compound  space group  case  functional  remark  top optical phonon [cm-1]
ZrHf₂Ba₃O₉  Cmmm  -  SevenNet-l3i5 (machine-learned potential)  without LO-TO splitting  735
Zn₂Cu₂La  I4/mmm  (110) biaxial strain, ε = +3%  r2SCAN  without LO-TO splitting  179